Computed values

r2SCAN run on hexagonal Hf4AuZnC2 (P-6m2), boron at the carbon position, sublattice concentration 1/8 finished: lattice constant a = 3.282 Å, lattice constant c = 14.11 Å, mean distance from the doped site to its 6 nearest neighbours = 2.316 Å, change in volume per atom = 0.760 %
r2SCAN run on tetragonal La2Ir4AsP3 (P-4m2), gallium at the arsenic position, sublattice concentration 1/4 finished: lattice constant a = 4.208 Å, lattice constant c = 9.803 Å, mean distance from the doped site to its 4 nearest neighbours = 2.447 Å, change in volume per atom = -0.173 %